Simulation summary

We ran r²SCAN on Ga$_3$InRh$_4$Zr$_4$ (Imm2) and found that its mean In–neighbor distance (3 nearest neighbors) is 2.635 Å.